Computed values

tetragonal MgSc2CSb [P4/mmm]
functional: DFT-PBEsol
resistivity times mean free path, ρλ (in the basal plane): 21.11 10⁻¹⁶ Ω m²
resistivity times mean free path, ρλ (along c): 16.55 10⁻¹⁶ Ω m²
Poisson's ratio (Hill average): 0.196
longitudinal speed of sound in a polycrystal: 6.509 km/s
transverse speed of sound in a polycrystal: 4.001 km/s
elastic Debye temperature: 505.3 K

rhombohedral Ta2GaC [R3m]
functional: DFT (r2SCAN)
resistivity times mean free path, ρλ (in the basal plane): 9.701 10⁻¹⁶ Ω m²
resistivity times mean free path, ρλ (along c): 43.38 10⁻¹⁶ Ω m²